Calculated properties

Formula, Symmetry, Case, Functional, Remark, Result
zinc(II) oxide (ZnO), -, "complex formed by substitutional copper on the zinc site and substitutional silicon on the zinc site, charge state +1", r2SCAN meta-GGA, such values missed their lab check, "initial-state O 1s binding-energy shift from the perfect crystal (one atom 3.4 Å from the defect's centre, the higher in value of 2 sorts there) 1.29 eV"
gas-phase reaction PH3 + H2O → PH2(OH) + H2, -, -, ωB97M-V//PBE0-D3(BJ), not checked against measurements; the barrier from the reactants' complex may be much higher, "activation enthalpy at 298 K (one step, from separated reactants) 271.4 kJ/mol; Gibbs energy of activation at 298 K and 1 bar (one step, from separated reactants) 311 kJ/mol; Gibbs energy of activation at 500 K and 1 bar (one step, from separated reactants) 339 kJ/mol; Gibbs energy of activation at 700 K and 1 bar (one step, from separated reactants) 366 kJ/mol"
GeAsSe, Pnna, interstitial W, r²SCAN+rVV10, this charge state isn't settled, "distance from the W atom to its nearest neighbour, Se (charge -3) 2.33 Å"
[Cu(OH)2(H2O)3](aq), -, "square pyramidal, doublet", B3LYP-D4/C-PCM with no outer waters, -, O-H bond length of the most positive H 0.971 Å; zero-point energy 254.4 kJ/mol; coordination number of Cu 5